Computed values

r2SCAN+rVV10 run on amorphous Si₃N₄ with 4.3 NH₂ and 4.3 NH per 100 Å² of surface, reaction [C2H2N3]* + HfCl4 → Cl* + [C2H2N3]HfCl3 at a full inhibitor layer of 1,2,4-triazole (bound by triazole + NH2* → C2H2N3* + NH3; 3.4 per nm²), lateral cell area: 1.16 nm² (remark: one patch of a glass that a learned potential made; the slab has a lower form) finished: d_TS(Hf–N), reacting atoms = 2.44 Å, d_TS(Cl–Si), reacting atoms = 2.29 Å, d_TS(Hf–Cl), reacting atoms = 2.59 Å, d_TS(N–Si), reacting atoms = 2.49 Å
PBE0-D3(BJ)//ωB97X-D3(BJ) run on gas-phase electron-impact dissociative ionization SbO₂F + e⁻ → F⁺ + SbO₂ + 2e⁻ (remark: not checked against measurements) finished: 0 K thermochemical threshold energy = 20.94 eV
r2SCAN-D4/SMD//B3LYP-D4 run on HF-induced Ge-H cleavage in GeH(GeH₃)₂-H (Ge cluster model, aqueous), reactants plus 4 explicit H2O, etchant conc. 1 M, direct non-adduct route (remark: this method missed its lab check; ωB97M-V's barriers for Ge and SiGe are far above those from measured etch rates) finished: overall free-energy barrier ΔG‡ (25 °C, largest climb from the reactants or any earlier minimum) = 125.8 kJ/mol, base-10 logarithm of the per-bond Eyring rate in s⁻¹ at 25 °C and an etchant concentration of 1 mol L⁻¹ = -9.2
CCSD(T)//PBE0-D3(BJ) run on the gas-phase reaction SiI3OCH3 → SiIOCH3 + I2 (remark: not checked against measurements) finished: enthalpy of reaction at 298 K = 279.0 kJ/mol
HSE06 ΔSCF on r2SCAN+rVV10 geometries run on hydroxylated α-Al₂O₃(0001) termination with 15.3 μ-OH/nm², C atom (in a molecule with no bond to the surface; bonded to 3 H and C; one of 2 alike) of intact adsorbed iPrOH, θ = 0.73 nm⁻² (remark: not checked against measurements) finished: core-level C 1s binding-energy shift (relative to C bonded to 3 H and C in gaseous iPrOH) = -0.95 eV
DFT-r2SCAN run on TiSi [Pnma], N trapped at a vacancy of Si, N next to 5 Ti finished: partial charge on nitrogen from Bader analysis = -1.62 e, QTAIM atomic basin volume of N = 12.1 Å^3
harmonic transition-state theory on RPBE//rev-vdW-DF2 run on *CH₃CH(CH₂)OH → *CH₃C(CH₂)OH + *H over Co(0001) finished: log10 k_f(200 °C) in s⁻¹ = 9.3, log10 k_f(300 °C) in s⁻¹ = 9.9, log10 k_f(400 °C) in s⁻¹ = 10.3, log10 of the reverse rate constant in s⁻¹ at 300 °C, per site at unit coverages = 7.9
scalar-relativistic Hartree-Fock run on an isolated pair of neutral H and Re atoms, lowest electronic state found, relative to the separate atoms (remark: not checked against measurements) finished: interaction energy ΔE_int at 0.07 Å = 8175.8 eV, interaction energy ΔE_int at 0.1 Å = 4657.9 eV, interaction energy ΔE_int at 0.125 Å = 3190.8 eV, interaction energy ΔE_int at 0.15 Å = 2286.6 eV, interaction energy ΔE_int at 0.2 Å = 1272.1 eV, interaction energy ΔE_int at 0.25 Å = 772.1 eV
r2SCAN+rVV10 run on a free-standing (11-20) film of 6 cation layers cut from α (corundum, R-3c) Ga2O3, indexed on a 5.0 × 5.0 × 13.4 Å cell, with 2 HF taken up on each face per 39 Å² cell (remark: not checked against measurements) finished: (d_1,2 − d_bulk)/d_bulk for cation planes numbered from the surface (mean over both sides of the slab) = 0.4 %, (d_2,3 − d_bulk)/d_bulk for cation planes numbered from the surface (mean over both sides of the slab) = -0.1 %, (d_3,4 − d_bulk)/d_bulk for cation planes numbered from the surface (mean over both sides of the slab) = 0.0 %
optB88-vdW//rev-vdW-DF2 run on AlHI adsorbate on Al₃Ti(110), Al-terminated (remark: the same calculation in rev-vdW-DF2 missed its lab check) finished: E_form (ref. Al(s), HI(g)) = -2.02 eV
LAK on r2SCAN geometries run on amorphous In-Ga-Zn-O (In:Ga:Zn = 3:2:1), O atom (bonded to 3 In and 1 Ga at 1.87 to 2.40 Å), non-defective cell, melt-quench realization 1 (remark: such values missed their lab check; a learned potential made the glass) finished: nuclear quadrupole coupling constant C_Q of ¹⁷O = -2.31 MHz
ωB97M-V//ωB97X-D3(BJ) run on gas-phase negative ion formation via e⁻ + LuOCl → LuO⁻ + Cl (remark: not checked against measurements) finished: 0 K thermochemical threshold energy = 2.87 eV
DFT-r2SCAN run on rock salt-type AlN:Zn,Ta (8.33% Zn, 4.17% Ta, relative to all cations), fully relaxed Al₄₂Zn₄Ta₂N₄₈ supercell, one special quasi-random structure (remark: not checked against measurements) finished: a = 4.091 Å
DD-PBE0 run on O interstitial in amorphous In-Ga-Zn-O (In:Ga:Zn = 1:3:6), at a site where it rests at charge 0 as a peroxide ion, with O bonded to Ga at 1.95 Å, Zn at 2.00 Å, Zn at 2.23 Å, and O bonded to In at 2.31 Å, In at 2.36 Å, Fermi level at the conduction band minimum, against ½O2 (remark: a learned potential made the glass; not checked against measurements, and a related check on crystals missed; one site in one model) finished: formation energy in charge state 0 = 1.19 eV
DFT-PBEsol run on polar orthorhombic Hf₀.₅Zr₀.₅O₂ (space group Pca2_1) with 3.12% of the cations replaced by La and 1.56% of the anions replaced by F, σ = 0, Zr₁₆Hf₁₅LaO₆₃F SQS (one configuration), monodomain, direction 1 = longest axis, direction 3 = +P defined from the fluorite structure (remark: not checked against measurements) finished: elastic stiffness constant C44 = 84 GPa, elastic stiffness constant C55 = 83 GPa, elastic stiffness constant C66 = 119 GPa
r2SCAN+rVV10 run on a 4-atom Co cluster on Rh(111), lowest form found, unreacted with the surface (remark: this method missed its lab check; the slab's magnetism may be an artefact; the reference is hcp Co, though this method puts fcc lower) finished: E_form per atom (vs. bulk metal) = 0.68 eV